DFT results

amorphous SiO2 with 4.1 OH per nm², reaction O-[C4H12NSi]* + Hf(NEtMe)4 → O-Hf(NEtMe)3* + [C4H12NSi]NEtMe (Hf(NEtMe)4 = tetrakis(ethylmethylamido)hafnium) at a full inhibitor layer of bis(dimethylamino)dimethylsilane (bound by SiMe2(NMe2)2 + H* → SiC4H12N* + C2H7N; 2.1 per nm²), less one molecule per cell,, 1.45 nm² cell / HSE06-D3(BJ)//r²SCAN+rVV10 (remark: not checked against measurements; one patch of a glass that a learned potential made; the reference layer relaxed to a lower form; the slab has a lower form) / energy of the transition state with respect to the separated reactants 1.18 eV / activation barrier from the adsorbed state 2.19 eV / energy of the adsorbed products relative to the separated reactants -0.59 eV / E(separated products) − E(separated reactants) -0.11 eV